Simulation summary

According to r2SCAN meta-GGA, Hg3Rh5Fe2Mn2 (Cmme, orthorhombic) (remark: the magnetic order is undecided) has a maximum local moment m_max of 3.86 Bohr magnetons, a μ_0M_s of 1.11 T, an abs(P(E_F)) of 40 % and an energy gain of the FM state over the most stable alternative spin configuration of 1 meV per magnetic atom. At the r2SCAN+rVV10 level, LiGe10MoTe8Se4 (P3m1, trigonal) shows a maximum local moment m_max of 2.10 Bohr magnetons, a μ_0M_s of 0.06 T and an energy gain of the FM state over the most stable alternative spin configuration of 2 meV per magnetic atom. At the r2SCAN meta-GGA level, ZnCu16Gd7O32 (P2, monoclinic) (remark: the magnetic order is undecided) shows a maximum local moment m_max of 6.90 Bohr magnetons, a μ_0M_s of 1.06 T, an abs(P(E_F)) of 100 % and an energy gain of the FM state over the most stable alternative spin configuration of 0.0 meV per magnetic atom. According to r2SCAN meta-GGA, Co2PtN (Cmcm) has a maximum local moment m_max of 1.38 Bohr magnetons, a μ_0M_s of 0.00 T, an abs(P(E_F)) of 0.00 % and an energy gain of the FM state over the most stable alternative spin configuration of -63 meV per magnetic atom.